Simulation summary

According to rev-vdW-DF2, the band of the Si-O stretch of OH bonded to Hf and Si (one mode per cell) at the reacting site after the step O-HfCl3* + tBuOH → O-HfCl2(OtBu)* + HCl (earlier: HfCl4 binds at O-H and loses Cl as HCl) on α-cristobalite SiO2(101) with 4.9 single silanols per nm² (1.6 nm² cell) (remark: such values missed their lab check in r2SCAN+rVV10; the product may have lower forms) has a harmonic wavenumber of 808 cm-1.